Simulation summary

Task: estimate the TASK result for interstitial O near the interface of amorphous SiO2 on amorphous InGaZnO4 (model 2) (1.1 Å from interface 2 in a-SiO2, coordinated by 1 In and 1 O in the +1 charge state and by 3 In in the -2 charge state) (remark: one site in one model; shallow levels aren't counted; includes a wider rearrangement of the stack; the defect moves or rebonds away from this site; its depth differs with its charge).
Answer: lowest-formation-energy charge state with the Fermi level at the valence band edge of amorphous InGaZnO4 1 e and q at EF = E_CBM of amorphous InGaZnO4 -2 e

Task: estimate the HISS result for O-deficient site (V_O) with added S close to the a-Al2O3/a-InGaZnO4 interface (0.6 Å into the a-Al2O3 from interface 1) (remark: one site in one model; shallow levels aren't counted; the passivant doesn't stay bonded at the defect; includes a wider rearrangement of the stack; a more oxidized form may be more stable; its depth differs with its charge).
Answer: lowest-formation-energy charge state with the Fermi level at the valence band edge of amorphous InGaZnO4 6 e

Q: What does TASK give for W on Ga's site with added F near the interface of amorphous HfO2 on amorphous InGaZnO4 (2.8 Å into the amorphous InGaZnO4 from interface 1) (remark: one site in one model; shallow levels aren't counted; its depth differs with its charge)?
A: The lowest-formation-energy charge state with the Fermi level at the valence band edge of amorphous InGaZnO4 is 2 e and the q at EF = E_CBM of amorphous InGaZnO4 is 1 e.